First-principles data

With DFT-HSE06, we obtain for a slab model of the (110) surface of platinum silicide (≈8-Å-thick layer) a work function of 4.9 eV.

With DFT-HSE06, we obtain for a (101̄0)-oriented BaZrPd₂Sb₂ surface (P3̄m1, No. 164) (11.8 Å thick) a work function of 4.1 eV.

With BEEF-vdW, we obtain for the (110) surface of ZrGe (Pnma) (6.8 Å film) a work function of 3.8 eV.

With rVV10, we obtain for a sheet of Ti2Sn3Se10 (C2/m) (2 layers) a work function of 5.9 eV.

Calculations on a (110)-oriented Sc₂Ag₂Al surface (Cmmm, No. 65) (12.6 Å thick) with DFT-r2SCAN yield a work function of 3.3 eV.

With N12, we obtain for the (110) surface of RuCuZn2 (Fm-3m) (6.2 Å film) a work function of 4.4 eV.

Calculations on the (110) surface of Ti2CO (I41/amd) (9.0 Å film) with vdW-DF2 yield a work function of 3.1 eV.

With HSEsol, we obtain for the (101) surface of Hf5N4 (I4/m) (11.5 Å film) a work function of 3.2 eV.

With DFT-r2SCAN, we obtain for the (010) surface of NbFeGe (Pnma) (5.7 Å film) (remark: doubtful: the cells may be in different spin or electronic states, so their differences needn't come from the stated change) a work function of 4.4 eV.

Calculations on a (101)-oriented NbAu₄ surface (I4/mmm, No. 139) (8.6 Å thick) with DFT-r2SCAN yield a work function of 4.8 eV.

Calculations on a (100)-oriented YCu₄As₂ surface (P4₂/mnm, No. 136) (3.7 Å thick) with rMS-RPBEl yield a work function of 4.0 eV.

With vdW-DF2, we obtain for a (010)-oriented LaRuSi₂ surface (P2₁/m, No. 11) (8.2 Å thick) a work function of 3.9 eV.

With DFT-PBEsol, we obtain for a (101̄0)-oriented Mo₂Zn surface (P3̄m1, No. 164) (7.7 Å thick) a work function of 3.9 eV.

Calculations on a slab model of the (110) surface of Mg₄AgIn₅ (thickness ≈ 9 Å, Cd substituted for the outermost In) with DFT-PBEsol yield a work function of 4.0 eV.

With DFT-PBEsol, we obtain for a (101̄1)-oriented HgAs₂ surface (P3̄m1, No. 164) (11.1 Å thick) a work function of 4.6 eV.

Calculations on a (010)-oriented TaW₃ surface (Immm, No. 71) (6.7 Å thick) with DFT (LDA) yield a work function of 4.8 eV.

Calculations on a (101̄1)-oriented MnSn surface (P6/mmm, No. 191) (10.6 Å thick) with optB86b-vdW yield a work function of 4.5 eV.

With DFT-r2SCAN, we obtain for a (101̄0)-oriented Mg₃La₃Pt₂Pd surface (P6̄2m, No. 189) (13.2 Å thick) a work function of 2.7 eV.

Calculations on the (101) surface of Hf4CuP (P4/mcc) (4.0 Å film) with DFT-r2SCAN yield a work function of 3.7 eV.

Calculations on a (100)-oriented Ti₇Rh surface (Immm, No. 71) (4.6 Å thick) with vdW-DF3-opt2 yield a work function of 3.8 eV.

With DFT-r2SCAN, we obtain for a (110)-oriented V₃Mo₂Ru surface (P4/mmm, No. 123) (6.4 Å thick) a work function of 4.8 eV.

With HISS, we obtain for a (100)-oriented W₂Al₅ surface (P4/mbm, No. 127) (4.6 Å thick) (remark: doubtful) a work function of 4.6 eV.

With HISS, we obtain for a neutral Nb vacancy (site 1 of 2) in a sheet of SnTiNb2S8 (36-atom cell) (remark: doubtful) a work function of 5.9 eV.

Calculations on a (100)-oriented Sc₅Fe surface (C2/m, No. 12) (10.2 Å thick) with DFT-PBEsol yield a work function of 3.1 eV.